Calculated properties

Formula	Case	Method	Remark	Result
gaseous In(acac)3	name: tris(acetylacetonato)indium	ωB97M-V without VV10//ωB97X-D3(BJ)	-	μ 0.15 D
2-atom Rh cluster on chlorinated monoclinic HfO2(-111), with 2.3 terminal Cl and 6.9 bridging Cl per nm²	lowest-energy isomer located, incl. any surface reaction	r2SCAN+rVV10	this method missed its lab check; may include a change of the surface itself; an atom lies within the surface; it reacts with the surface, and a lower structure may well be missing	binding energy per atom relative to isolated adatoms (positive = bound) 0.39 eV
amorphous 1:4:1 indium-gallium-zinc oxide	O atom (neighbours Ga at 1.88 Å (which has 4 O), Ga at 2.00 Å (5 O), Ga at 2.14 Å (6 O); 2.95 Å from the defect) at an O vacancy (charge +1; the missing O was bonded to 1 In and 1 Ga; nearest metals Ga at 1.9 Å, In at 1.9 Å, Ga at 2.7 Å, Zn at 3.0 Å and Ga at 3.6 Å)	LAK on r2SCAN geometries	not checked against measurements; a learned potential made the glass; this form is never the stable one in HSE06	¹⁷O a$_{iso}$ -31.4 MHz; ¹⁷O hyperfine coupling A$_{xx}$ (smallest-magnitude principal value) -23.0 MHz; ¹⁷O hyperfine tensor eigenvalue of second-largest magnitude -23.2 MHz; largest-magnitude ¹⁷O A-tensor principal component -47.9 MHz
Si dangling bond (backed by two N and one O) with added Br near the interface of SiO2 on Si3N4	at a depth of 0.7 Å in amorphous Si$_3$N$_4$ from interface 2	HISS	one site in one model; the site was built around H, so may be tight; a lower structure may be missing; not checked against measurements	bromine binding energy (positive when bound, relative to the free atom) for a charge-conserving reaction at q = 0 3.21 eV; binding energy E$_b$ referenced to an isolated Br atom, positive for a bound state, for the Fermi level at the middle of the amorphous Si$_3$N$_4$ band gap 3.21 eV; E$_{bind}$ of Br (isolated-atom reference, positive = stable against loss of the atom), E$_F$ at the amorphous Si$_3$N$_4$ CBM 0.97 eV